Calculated properties

crystal & symmetry & functional & phonon contribution to the Helmholtz free energy (T = 50 K) [meV atom⁻¹] & phonon contribution to the Helmholtz free energy (T = 100 K) [meV atom⁻¹] & phonon contribution to the Helmholtz free energy (T = 200 K) [meV atom⁻¹] & phonon contribution to the Helmholtz free energy (T = 298 K) [meV atom⁻¹] & phonon contribution to the Helmholtz free energy (T = 600 K) [meV atom⁻¹] & phonon contribution to the Helmholtz free energy (T = 1000 K) [meV atom⁻¹] \\
\hline
Sc3Ga5O12 & Ia-3d & r²SCAN & 70 & 69 & 61 & 46 & -35 & -197 \\
Ba2H3I & P-3m1 & r²SCAN & 73 & 68 & 50 & 25 & -86 & -286 \\
SrAg2GeSe2S2 & C2 & r²SCAN & 25 & 18 & -8 & -45 & -203 & -472 \\
Sr2Bi & I4/mmm & r2SCAN+rVV10 & 13 & 4 & -30 & -76 & -262 & -570 \\